Simulation summary

At the r2SCAN+rVV10 level, Ag3TeS3Br (R3m, no. 160) shows a ΔE_hull of 5 meV atom⁻¹, a cohesive energy of 3.01 eV per atom, a density of 5.19 g/cc and a DFT+SOC formation energy of -0.162 eV per atom.
At the r2SCAN shifted to the HSE06 gap level, Ca2AsH (P4/nmm, no. 129) shows a calculated absorption threshold measured from the band-gap energy of 0.79 eV, a direct-transition absorption onset at α = 10 × 10⁴ cm⁻¹ of 2.83 eV, a direct optical absorption coefficient α at λ = 589 nm of 0.00 per μm and a photovoltaic efficiency limit of a 0.5 μm film from direct optical transitions of 10.2 %.
According to DFT-r2SCAN, BaCuAl (P213) has a mean Bader charge on barium atoms of 1.15 e, a mean Bader charge on copper atoms of -1.75 e and a mean Bader charge on aluminum atoms of 0.60 e.
According to r2SCAN+U, K2AgPu3O12 (R-3m, no. 166) has an average volume per atom of 16.0 Å³ per atom.
According to DFT-r2SCAN, V2PdC (P63/mmc, no. 194) has an average volume per atom of 11.7 Å³ per atom.
According to r2SCAN+rVV10, Cs3Bi5Cu2S10 (Pnnm, no. 58) has a bulk modulus divided by modulus of rigidity of 1.78, a longitudinal sound velocity of 3.28 km/s, a vt of 1.86 km/s, a mean sound velocity vm of 2.06 km/s, a characteristic Debye temperature Θ of 204 K and a lower limit of lattice thermal conductivity of 0.43 W/m·K.
According to r2SCAN shifted to the HSE06 gap, RbNaAgH3 (P21/m, no. 11) has a refractive index in the long-wavelength limit of 1.83, an ε∞ of 3.35, a refractive index at 589 nm of 1.92, a long-wavelength Δn of 0.161, a birefringence (λ = 589 nm) of 0.226 and an Abbe no. of 12.
At the DFT-r2SCAN level, NiRu3Ir12 (P4/mmm, no. 123) shows a NN Ru–Ir separation of 2.65 Å, a smallest iridium–iridium separation d_min of 2.69 Å and a NN Ni–Ir separation of 2.69 Å.
At the DFT-r2SCAN level, Ba3CrPu2O9 (P-3m1, no. 164) shows an in-plane (ab) electron effective mass of 34 m_0 and an electron effective mass along c of 8.9 m_0.
According to r2SCAN+U, doubly ordered perovskite NaYNiWO6 has a mean Bader charge on sodium atoms of 0.89 e, a mean Bader charge on yttrium atoms of 2.26 e, a mean Bader charge on nickel atoms of 1.38 e, a mean Bader charge on tungsten atoms of 3.16 e and a mean Bader charge on oxygen atoms of -1.28 e.
At the DFT-r2SCAN level, Ti3MnFe4 (P4/mmm, no. 123) shows a mean Bader charge on titanium atoms of 1.19 e, a mean Bader charge on manganese atoms of 0.15 e and a mean Bader charge on iron atoms of -0.93 e.
According to DFT-r2SCAN, PtCu2Au6 (C2/m, no. 12) has a N(EF) of 0.31 per eV per atom.